Computed values

Formula; Space group; Case; Theory; Remark; Total spin moment per cell [μ_B]; Maximum site-projected spin moment [μ_B]
AuLiS₂; C2/m, no. 12; P_{S} defect, 12.5% P; PBEsol; doubtful: the moment doesn't fit the electron count, so bands are partly filled on this k-mesh; 0.593; 0.140